Computed values

| compound | system | theory | calculated smallest valence-to-conduction band gap at the same k-point [eV] |
|---|---|---|---|
| K2NiF4-type Ca₂GeO₄ | (001) in-plane biaxial strain of +1.5% | B1WC | 5.199 |